Calculated properties

| crystal | case | functional | remark | onset of the O K-edge absorption (where the cross-section reaches 0.25 Mb) [eV] | centroid of the O K-edge absorption (over 528 to 548 eV) [eV] | peak energy of the O K-edge absorption (1st of 4 peaks) [eV] | peak energy of the O K-edge absorption (2nd of 4 peaks) [eV] | peak energy of the O K-edge absorption (3rd of 4 peaks) [eV] | peak energy of the O K-edge absorption (4th of 4 peaks) [eV] |
|---|---|---|---|---|---|---|---|---|---|
| amorphous InGaZnO4 (cooled at 270 K/ps) | O atom (neighbours Zn at 1.88 Å (which has 4 O), In at 2.15 Å (5 O), In at 2.21 Å (6 O), In at 2.49 Å (6 O)), defect-free, quenched sample 4, 1 eV broadening, energy scale calibrated to ZnO's measured peak | r2SCAN with a full core hole | such values missed their lab check; a learned potential made the glass | 531.75 | 538.06 | 533.3 | 536.2 | 538.9 | 543.5 |